Calculated properties

a-HfO2 (6.7 OH/nm²), reaction O-H* + MoCl5 → O-MoCl4* + HCl, 1.19 nm² periodic slab model by ωB97M-V//r²SCAN+rVV10 (remark: r2SCAN+rVV10 missed its lab check on barriers; one patch of a glass that a learned potential made; the saddle may be that of another motion) -> ETS relative to the separated reactants -2.24 eV
a-SiO2 (4.1 OH/nm²), reaction O-H* + AlCl3 → O-AlCl2* + HCl, 1.45 nm² periodic slab model by rev-vdW-DF2//r²SCAN+rVV10 (remark: r2SCAN+rVV10 missed its lab check on barriers; one patch of a glass that a learned potential made; the slab has a lower form) -> ETS relative to the separated reactants -0.98 eV
a-Si3N4 with an areal density of 4.3 per nm² for NH2 and 4.3 per nm² for NH, reaction [C2H3O2]* + TiCl4 → Cl* + [C2H3O2]TiCl3 at a full inhibitor layer of acetic acid (bound by AcOH + NH2* → C2H3O2* + NH3; 4.3 per nm²), less one molecule per cell,, 1.16 nm² periodic slab model by HSE06-D3(BJ)//r²SCAN+rVV10 (remark: not checked against measurements; its edge-sharing tetrahedra may be unusually reactive; one patch of a glass that a learned potential made; the slab has a lower form) -> ETS relative to the separated reactants 0.62 eV, activation barrier from the adsorbed state 2.15 eV, reaction energy with the products still adsorbed, referenced to the separated reactants -0.53 eV, reaction energy from the separated reactants to the separated products 0.21 eV
bare Ru(0001), reaction RuO4 → RuO3* + O* at a full inhibitor layer of butylamine (bound by BuNH2 → C4H10N* + ½ H2; 2.5 per nm²), 1.57 nm² cell by rev-vdW-DF2//r²SCAN+rVV10 (remark: not checked against measurements; from a constrained structure, not a true saddle; its electronic state is in doubt) -> ETS relative to the separated reactants -4.01 eV, activation barrier from the adsorbed state 0.53 eV, shift of the transition-state energy by the inhibitor, inhibited less uninhibited surface, each at its best site 0.52 eV
a-Al2O3 (7.2 OH/nm²), reaction O-H* + MoCl5 → O-MoCl4* + HCl at a full inhibitor layer of pivalic acid (bound by tBuCOOH + OH* → C5H9O2* + H2O; 3.6 per nm²), 1.11 nm² periodic slab model by optB88-vdW//r²SCAN+rVV10 (remark: not checked against measurements; from a constrained structure, not a true saddle; one patch of a glass that a learned potential made; the slab has a lower form) -> ETS relative to the separated reactants 4.02 eV, activation barrier from the adsorbed state 4.58 eV, shift of the transition-state energy by the inhibitor, inhibited less uninhibited surface, each at its best site 5.25 eV
bare tungsten(110), reaction [C5H7O2]* + HfCp(NMe2)3 → NMe2* + [C5H7O2]Hf(C5H5)(NMe2)2* (HfCp(NMe2)3 = (cyclopentadienyl)tris(dimethylamido)hafnium) at a full inhibitor layer of acetylacetone (enol) (bound by Hacac → C5H7O2* + ½ H2; 2.7 per nm²), 1.48 nm² periodic slab model by r²SCAN+rVV10 (remark: not checked against measurements; from a constrained structure, not a true saddle) -> ETS relative to the separated reactants 3.84 eV, activation barrier from the adsorbed state 4.65 eV